Ga₃AlRh₄Li₈ (P4̄3m), Cd_Ga defect, 1 in 6 | MS-PBEl (remark: doubtful: it includes the strain energy of another functional's geometry) | substitutional energy 1.12 eV
Cr₂LaP₂ (I4/mmm), (101) facet, 3.6 Å film | r2SCAN meta-GGA | DOS near EF (about ±0.2 eV) 0.554 states/eV per atom | spin polarization ratio near the Fermi energy 49.82 % | largest atomic spin magnetic moment 3.545 μ_B
Sn₂Co (I4/mcm), Nb_Sn defect, 1 in 16 | DFT-LDA (remark: doubtful: it includes the strain energy of another functional's geometry) | substitutional energy 0.20 eV
Cr3Si-type SnMo₃, In_Sn defect, 1 in 8 | r2SCAN+rVV10+SOC (remark: doubtful: it includes the strain energy of another functional's geometry) | substitutional energy 0.28 eV